DFT results

PBEsol gives the (010) surface of PtNi3 (C2/m) (7.8 Å film) a WF of 4.84 eV. HSE06 predicts that a thin (001)-oriented layer of MnSi2 (about 15 Å thick) has a theoretical band gap of 0.00 eV. r²SCAN predicts that Pb replacing In (PbIn) in CrVO4-type InPO4 (1 in 8) has a net spin magnetisation per cell of 1 μB and a maximum local spin moment of 0.216 μB. LDA predicts that monoclinic ZnPt3Ti2 (C2/m, monoclinic) has a magnetic moment of 0.00 μ_B/atom. PBEsol predicts that In replacing Ti (InTi) in D022 Al3Ti (I4/mmm, tetragonal) (1 in 16) has a density of electronic states g(E) within roughly 0.4 eV on either side of the Fermi level of 0.451 states/eV per atom. MS-B86bl gives a neutral Ge-site vacancy (VGe) in trigonal Ti6Ge2Si (P31m, trigonal) (54-atom cell) a density of electronic states g(E) within roughly 0.4 eV on either side of the Fermi level of 0.749 states/eV per atom. r²SCAN gives the (001) face of tetragonal Mo4Sc3 (I4/mmm, tetragonal) (12.6 Å film) a surface energy γ of 0.84 J m-2. r²SCAN predicts that a thin (001)-oriented layer of InAg2 (about 12 Å thick ({0001} on the underlying hexagonal axes)) has a density of electronic states g(E) within roughly 0.2 eV on either side of the Fermi level of 0.272 states/eV per atom. LDA predicts that monoclinic CdZnCu4Ge2S2Se6 (Cm, monoclinic) (remark: doubtful: it includes the strain energy of another functional's geometry) has a formation energy per atom of -0.35 eV per atom. r²SCAN+rVV10 predicts that Zn replacing Cu (ZnCu) in tetragonal HfCuP2 (P4/nmm, tetragonal) (1 in 8) has a density of electronic states g(E) within roughly 0.4 eV on either side of the Fermi level of 0.272 states/eV per atom. TASK gives neutral F at an interstitial site (F(i)) in trigonal TaHf4Se5Te5 (P3m1, trigonal) (45-atom cell) (remark: doubtful: the cells may differ in a second way, such as a distortion that only some of them made, so their differences needn't come from the stated change) a density of electronic states g(E) within roughly 0.4 eV on either side of the Fermi level of 0.150 states/eV per atom. PBEsol gives the (10-10) face of hexagonal Au5Ta (P-62m, hexagonal) (4.3 Å film) a density of electronic states g(E) within roughly 0.2 eV on either side of the Fermi level of 1.240 states/eV per atom.